Simulation summary

| compound | space group | case | method | remark | result |
|---|---|---|---|---|---|
| LaLiSb2O7 | I-4m2 | - | revPBE | doubtful: it includes the strain energy of another functional's geometry | formation energy per atom -1.7 eV/atom |
| AuPt | R-3m | (0001)-plane biaxial strain: -0.8% | PBEsol | - | lattice constant a 2.795 Å; lattice parameter c 14.19 Å; calculated density 20.35 g cm⁻³; average nearest-neighbor distance 2.795 Å; minimum distance from Au to its nearest neighbors 2.795 Å; longest center-to-vertex distance in the Au coordination polyhedron 2.863 Å |